| formula | symmetry | method | Pugh's ductility index (B/G) | speed of sound (longitudinal) [km s⁻¹] | transverse acoustic velocity [km s⁻¹] | mean sound velocity vm [km s⁻¹] | ΘD [K] | κL,min [W m-1 K-1] |
|---|---|---|---|---|---|---|---|---|
| MgZr4O9 | C2/m | r²SCAN | 2.27 | 7.11 | 3.74 | 4.19 | 548 | 1.6 |